First-principles data

1. 3C-SiC(001)-2x1, H-covered except at the site, reaction SiH2Cl* + H* → SiH2* + HCl(g) (elimination from an adsorbed fragment; the group's Cl leaves with the other site's H, and its Si atom bonds to that site) at the two atoms of one dimer (Si-SiH2Cl and Si-H), A = 1.52 nm² per surface cell: transition-state theory on rev-vdW-DF2//r2SCAN+rVV10 (remark: not checked against measurements; a higher saddle may lie on the way; other bonds change too) log10(k/s⁻¹) at 1100 °C 5.0, log10(k/s⁻¹) at 1350 °C 6.4, log10(k/s⁻¹) at 1600 °C 7.5
2. β-Si₃N₄(0001) slab capped with 6.0 OH/nm² and 6.0 NH/nm², etch step (*N)2(*NH)Si(OH) + H2O(g) + H2O(g) → (*N)(*NH)Si(OH)2 + *NH + H2O(g) (H2O breaking the Si-N back bond (to *N), with a second H2O as the proton's relay), simulation cell of 1.50 nm²: transition-state theory on HSE06-D3(BJ)//r2SCAN+rVV10 (remark: r2SCAN+rVV10 missed its lab check on barriers; the surface is metastable, as it has a lower form) log₁₀[k(25 °C)/s⁻¹] for reaction from the adsorbed complex -24.4, log₁₀[k(250 °C)/s⁻¹] for reaction from the adsorbed complex -9.1, log₁₀[k(600 °C)/s⁻¹] for reaction from the adsorbed complex -1.0
3. non-crystalline SiO₂ with 4.1 surface OH per nm², reaction O-H* + O-Mn(iPr-amd)* → (O)2Mn* + HiPr-amd (later ligand exchange; following O-H* + Mn(iPr-amd)2 → O-Mn(iPr-amd)* + HiPr-amd; the grafted Mn is bonded to one O and one OH of the surface; iPr-amd = N,N'-diisopropylacetamidinato), A = 1.45 nm² per surface cell: transition-state theory on ωB97M-V//r2SCAN+rVV10 (remark: r2SCAN+rVV10 missed its lab check on barriers; a second program differs on some of this step's energies; one patch of a glass that a learned potential made; the products lie above the transition state) log10(k/s⁻¹) at 100 °C 10.4, log10(k/s⁻¹) at 200 °C 10.9, log10(k/s⁻¹) at 300 °C 11.2, log10(k/s⁻¹) at 400 °C 11.4
4. OH-covered bixbyite Y₂O₃(111), bridging OH site density 3.1 per nm², reaction O-H* + WF6 → O-WF5* + HF (first ligand exchange), A = 1.94 nm² per surface cell: transition-state theory on r2SCAN+rVV10 (remark: this method missed its lab check on barriers; a higher saddle may lie on the way; a more strongly bound state lies off this path; other bonds change too) lg(k/s⁻¹), adsorbed state → TS, at 100 °C -7.8, lg(k/s⁻¹), adsorbed state → TS, at 200 °C -3.5, lg(k/s⁻¹), adsorbed state → TS, at 300 °C -0.7, lg(k/s⁻¹), adsorbed state → TS, at 400 °C 1.2
5. (110)-oriented germanium in which every top surface atom carries one H atom, etch step (*Ge)(*GeH)GeBr2 → the surface without it + GeBr2(g) (GeBr2 leaving; once the site has reacted with 1 HBr), simulation cell of 1.36 nm²: transition-state theory on rev-vdW-DF2//r2SCAN+rVV10 (remark: r2SCAN+rVV10 missed its lab check on barriers) log10 of the barrier-crossing rate constant in s⁻¹ at 25 °C 5.5, log10 of the barrier-crossing rate constant in s⁻¹ at 250 °C 9.2, log10 of the barrier-crossing rate constant in s⁻¹ at 600 °C 11.2
6. hydroxylated rutile SnO2(110), with 4.7 terminal OH and 4.7 bridging OH per nm², reaction OH* + H2O2 → OOH* + H2O (surface group's replacement), 1.29 nm² cell: transition-state theory on rev-vdW-DF2//r2SCAN+rVV10 (remark: not checked against measurements; a lower path may exist; sensitive to the slab's thickness) lg(k/s⁻¹), adsorbed state → TS, at 300 °C 3.8, lg(k/s⁻¹), adsorbed state → TS, at 400 °C 5.0
7. otherwise H-covered InN(0001), reaction CH3* + H* → CH4(g) (recombinative desorption) at two neighbouring top atoms (In-CH3 and In-H), H on three top atoms in four, 1.30 nm² cell: transition-state theory on r2SCAN+rVV10 (remark: this method missed its lab check on barriers) log10(k/s⁻¹) at 400 °C -0.6, log10(k/s⁻¹) at 550 °C 1.7, log10(k/s⁻¹) at 700 °C 3.4
8. otherwise clean Si(001)-2×1 with its in-plane lattice constant strained by −3.0%, reaction SiH3* → SiH2* + H* (decomposition of an adsorbed fragment; the group's H moves to a surface Si atom that is three or more bonds from its site, and its Si atom bonds to a surface Si atom that is two bonds from its site) at the two atoms of one dimer (Si-SiH3 and Si-H), A = 2.22 nm² per surface cell: transition-state theory on HSE06-D3(BJ)//r2SCAN+rVV10 (remark: r2SCAN+rVV10 missed its lab check on barriers; a state with two lone dangling bonds may have a lower, spin-polarized form) log10(k/s⁻¹) at 400 °C 4.9, log10(k/s⁻¹) at 600 °C 6.5, log10(k/s⁻¹) at 800 °C 7.5, log10(k/s⁻¹) at 1000 °C 8.2
9. clean silicon (001) 2×1 surface under an equibiaxial in-plane strain of +3.0%, reaction S (adatom) + Si (top layer) → S (top layer) + Si (adatom) (an adatom's exchange into the top layer), A = 2.51 nm² per surface cell: transition-state theory on r2SCAN+rVV10 (remark: not checked against measurements; a bare dimer is flat rather than buckled in some state; a lower path may exist; a structure isn't fully relaxed; on this stretched face a flat dimer may be lower) log10 k (s⁻¹) for barrier crossing starting from an intermediate, 400 °C -4.1, log10 k (s⁻¹) for barrier crossing starting from an intermediate, 600 °C -0.1, log10 k (s⁻¹) for barrier crossing starting from an intermediate, 800 °C 2.4, log10 k (s⁻¹) for barrier crossing starting from an intermediate, 1000 °C 4.1
10. Si₂N₂O (amorphous, surface groups per nm²: 1.7 NH₂, 3.4 OH, 3.4 NH), etch step (*O)SiF3 + HF(g) + HF(g) → *OH + HF(g) + SiF4(g) (HF breaking the last Si-O back bond, with a second HF as the proton's relay; once the site has reacted with 2 HF; the site also has a dative bond to *NH2), Si centre, initial d(Si–F) = 1.64, 1.64, 1.67 Å, d(Si–N) = 1.75 Å, d(Si–O) = 1.77 Å, breaking the bond initially 1.77 Å long, 1.18 nm² cell: transition-state theory on RPBE//r2SCAN+rVV10 (remark: r2SCAN+rVV10 missed its lab check on barriers; a higher saddle may lie on the way; a proton is already shared or passed in the adsorbed state; its edge-sharing tetrahedra may be unusually reactive; one patch of a glass that a learned potential made; one site of one small amorphous model; other bonds change too; the reference surface relaxed to a lower form; the relay never takes the proton; the surface is metastable, as it has a lower form) log₁₀[k(25 °C)/s⁻¹] for reaction from the adsorbed complex -19.8, log₁₀[k(250 °C)/s⁻¹] for reaction from the adsorbed complex -5.7, log₁₀[k(600 °C)/s⁻¹] for reaction from the adsorbed complex 2.0
11. hydroxylated hexagonal La₂O₃(0001) surface with 10.0 OH/nm², reaction O-H* + O-AlMeCl* → (O)2AlCl* + CH4 (later ligand exchange; following O-H* + AlMe2Cl → O-AlMeCl* + CH4; the grafted Al is bonded to one O and one OH of the surface), A = 1.20 nm² per surface cell: transition-state theory on rev-vdW-DF2//r2SCAN+rVV10 (remark: r2SCAN+rVV10 missed its lab check on barriers) log10(k/s⁻¹) at 100 °C -9.5, log10(k/s⁻¹) at 200 °C -4.7, log10(k/s⁻¹) at 300 °C -1.7, log10(k/s⁻¹) at 400 °C 0.5
12. otherwise clean AlSb(110) surface, reaction CH3* + H* → CH4(g) (recombinative desorption) at two top atoms that face each other across a trough (Al-CH3 and Sb-H), A = 1.61 nm² per surface cell: transition-state theory on ωB97M-V//r2SCAN+rVV10 (remark: r2SCAN+rVV10 missed its lab check on barriers) log10(k/s⁻¹) at 400 °C 2.2, log10(k/s⁻¹) at 550 °C 4.1, log10(k/s⁻¹) at 700 °C 5.3